SrRuOsO6 (P312), (11-20) surface, 5.3 Å film; mBEEF; ionisation energy: 4.52 eV
Hf3PtSe8 (C2/m), sheet, 1 layer; rVV10; ionisation energy: 5.47 eV
AlAsSSi (P3m1), isolated sheet, 1 layer; rVV10 (remark: doubtful); ionisation energy: 5.76 eV
CaI$_6$Sr$_2$, isolated sheet; HSE; ionisation energy: 7.56 eV
(010) O$_6$Ti$_2$V surface (Pnnm), 9.9 Å film; HSE; ionisation energy: 7.23 eV
(010) AuGaSe$_2$ surface (Pna2$_1$), 8.5 Å film; GGA-PBEsol; ionisation energy: 5.54 eV
(110) Ba$_2$MgO$_6$Se surface (Fm-3m), 8.4 Å film; SOGGA; ionisation energy: 5.24 eV
scandium iodide, Lu incorporated on the Sc sublattice (LuSc) in a sheet, 1 in 8; r²SCAN; ionisation energy: 6.63 eV
(100) InNa$_5$S$_4$ surface (P2$_1$/m), 13.4 Å film; HISS; ionisation energy: 5.13 eV
NiO$_8$Pt$_3$, isolated sheet; BEEF-vdW; ionisation energy: 7.53 eV
FNbO$_3$Rb$_2$, thin film exposing the (100) face, about 10 Å thick, with Cs for the outermost Rb; vdW-DF3-opt1; ionisation energy: 3.82 eV
(11-20) Cl$_6$NaTl$_2$Y surface (R-3), 11.3 Å film; HISS; ionisation energy: 7.94 eV